DFT results

Compound, Space group, Case, Theory, Remark, Result
Ag2I6Tc, No. 148, "Re_Tc, 1 in every 4 substituted", r2SCAN+rVV10, "doubtful: the cells may be in different spin or electronic states, so their differences needn't come from the stated change", net μ_spin per cell 6 μ_B
Al2GaNi4Y, No. 166, -, r2SCAN, -, unit-cell parameter a 4.023 Å; cell parameter along the c axis 24.51 Å; D_calc 6.488 g/cc; average nearest-neighbor distance 2.441 Å; shortest interatomic distance 2.309 Å
SnTa3, No. 223, "Ni_Ta, 1 in every 24 substituted", optPBE-vdW, -, D(E) averaged from about 0.4 eV below to about 0.4 eV above EF 0.874 states/eV per atom
Ge4Ni5Pd3, No. 6, "Zn_Pd (site 1 of 3), 1 in every 6 substituted", HSEsol, -, D(E) averaged from about 0.4 eV below to about 0.4 eV above EF 0.300 states/eV per atom